DFT results

At the rev-vdW-DF2 on r2SCAN+rVV10 geometries level, one NO molecule in glassy TiSi₂O₆ (remark: not checked against measurements; a learned potential made the glass; the search can miss sites where the gas takes an electron or reacts; in some cells counted from a lower form of the glass) shows a solution energy at the most stable site (relative to the free gas, negative if bound, median of 5 cells) of -0.38 eV.
According to r2SCAN+rVV10, one NO molecule in carbon-doped oxide (SiCOH) with one CH3 per Si (amorphous Si₂₂C₂₂O₃₃H₆₆ model) (remark: not checked against measurements; the glass is a bond-switching model; the search can miss sites where the gas takes an electron or reacts) has a solution energy at the most stable site (relative to the free gas, negative if bound, median of 5 cells) of -0.28 eV and a ΔE_sol with ZPE (most stable site, relative to the free gas, < 0 if bound, median of 5 cells) of -0.26 eV.
At the PBE0-D3(BJ) on r2SCAN+rVV10 geometries level, one N2 molecule in glassy Hf₂Si₂O₅N₂ (remark: not checked against measurements; a learned potential made the glass) shows a solution energy at the most stable site (relative to the free gas, negative if bound, median of 5 cells) of 0.14 eV.
At the PBE0-D3(BJ) on r2SCAN+rVV10 geometries level, one H2O molecule in amorphous In2O3 (remark: not checked against measurements; a learned potential made the glass; for the intact gas, which may also react with the glass; in some cells the energy may include a settling of the glass, or a lower site may be missing) shows a solution energy at the most stable site (relative to the free gas, negative if bound, median of 5 cells) of -0.26 eV.